Simulation summary

r2SCAN meta-GGA run on Hf₅B₆ (Cmmm) finished: interband ε2 (0.5 eV) = 34, interband ε2 (0.75 eV) = 26, interband ε2 (1 eV) = 25, interband ε2 (1.25 eV) = 21, interband ε2 (1.5 eV) = 14, interband ε2 (2 eV) = 14
r2SCAN+rVV10 run on BaTaP (P4/nmm) finished: interband ε2 (3 eV) = 11, interband ε2 (5 eV) = 6.4
r2SCAN meta-GGA run on ScCuSi (P-62m) finished: interband ε2 (0.5 eV) = 16, interband ε2 (0.75 eV) = 23, interband ε2 (1 eV) = 30, interband ε2 (1.25 eV) = 26, interband ε2 (1.5 eV) = 24, interband ε2 (2 eV) = 19
r2SCAN meta-GGA run on La₃Cu₄In₂ (C2/m) finished: interband ε2 (3 eV) = 8.8, interband ε2 (5 eV) = 7.2
r2SCAN meta-GGA run on MnNi₂Cu (P4/mmm) finished: interband ε2 (0.5 eV) = 23, interband ε2 (0.75 eV) = 20, interband ε2 (1 eV) = 23, interband ε2 (1.25 eV) = 25, interband ε2 (1.5 eV) = 24, interband ε2 (2 eV) = 17
r2SCAN meta-GGA run on MgAu₂In (Fm-3m) finished: interband ε2 (3 eV) = 4.4, interband ε2 (5 eV) = 3.0
r2SCAN meta-GGA run on ScMg₃Ir₈ (P3m1) finished: interband ε2 (0.5 eV) = 36, interband ε2 (0.75 eV) = 41, interband ε2 (1 eV) = 49, interband ε2 (1.25 eV) = 49, interband ε2 (1.5 eV) = 48, interband ε2 (2 eV) = 33
r2SCAN meta-GGA run on HoFe4Al8 (I4/mmm) finished: interband ε2 (0.5 eV) = 56, interband ε2 (0.75 eV) = 37, interband ε2 (1 eV) = 32, interband ε2 (1.25 eV) = 28, interband ε2 (1.5 eV) = 22, interband ε2 (2 eV) = 17
r2SCAN meta-GGA run on Ta₂NbP (Cmcm) finished: interband ε2 (3 eV) = 18, interband ε2 (5 eV) = 12
r2SCAN meta-GGA run on Ti6Ir7Al16 (Fm-3m) finished: interband ε2 (3 eV) = 9.9, interband ε2 (5 eV) = 7.8
r2SCAN meta-GGA run on barium iron arsenide (I4/mmm) finished: interband ε2 (0.5 eV) = 6.0, interband ε2 (0.75 eV) = 6.4, interband ε2 (1 eV) = 4.0, interband ε2 (1.25 eV) = 8.2, interband ε2 (1.5 eV) = 22, interband ε2 (2 eV) = 15
r2SCAN+rVV10 run on Ba₃Au₄Bi₄ (Immm) finished: interband ε2 (3 eV) = 9.6, interband ε2 (5 eV) = 7.0
r2SCAN meta-GGA run on Pd5CuAl4 (P4/mmm) finished: interband ε2 (3 eV) = 5.8, interband ε2 (5 eV) = 4.9
r2SCAN meta-GGA run on CaMg₆Ag₆ (Immm) finished: interband ε2 (0.5 eV) = 131, interband ε2 (0.75 eV) = 47, interband ε2 (1 eV) = 36, interband ε2 (1.25 eV) = 21, interband ε2 (1.5 eV) = 11, interband ε2 (2 eV) = 5.3
r2SCAN meta-GGA run on ScCoSi₂ (Cmcm) finished: interband ε2 (3 eV) = 17, interband ε2 (5 eV) = 12
r2SCAN meta-GGA run on PdAuZnIn (F-43m) finished: interband ε2 (0.5 eV) = 26, interband ε2 (0.75 eV) = 5.9, interband ε2 (1 eV) = 2.4, interband ε2 (1.25 eV) = 1.2, interband ε2 (1.5 eV) = 0.73, interband ε2 (2 eV) = 3.6
r2SCAN meta-GGA run on Ti₅Nb₅Ge₆ (Amm2) finished: interband ε2 (0.5 eV) = 75, interband ε2 (0.75 eV) = 40, interband ε2 (1 eV) = 31, interband ε2 (1.25 eV) = 27, interband ε2 (1.5 eV) = 24, interband ε2 (2 eV) = 23
r2SCAN meta-GGA run on Cu₆Ag (Immm) finished: interband ε2 (0.5 eV) = 28, interband ε2 (0.75 eV) = 6.3, interband ε2 (1 eV) = 2.6, interband ε2 (1.25 eV) = 1.4, interband ε2 (1.5 eV) = 0.93, interband ε2 (2 eV) = 7.0
r2SCAN meta-GGA run on Zr₆IrN₄ (Cmcm) finished: interband ε2 (0.5 eV) = 91, interband ε2 (0.75 eV) = 42, interband ε2 (1 eV) = 38, interband ε2 (1.25 eV) = 32, interband ε2 (1.5 eV) = 24, interband ε2 (2 eV) = 16
r2SCAN meta-GGA run on YSc2In9 (P4/mmm) finished: interband ε2 (3 eV) = 13, interband ε2 (5 eV) = 6.9
r2SCAN+rVV10 run on Sr₄AuBi₂ (R-3m) finished: interband ε2 (3 eV) = 14, interband ε2 (5 eV) = 4.4
r2SCAN meta-GGA run on V₂Co₉Al (P4/mmm) finished: interband ε2 (3 eV) = 25, interband ε2 (5 eV) = 6.1
r2SCAN meta-GGA run on Ru₂PtGa₃ (Cmmm) finished: interband ε2 (3 eV) = 13, interband ε2 (5 eV) = 7.5
r2SCAN meta-GGA run on Fe₂RhPt (P4/mmm) finished: interband ε2 (3 eV) = 20, interband ε2 (5 eV) = 6.3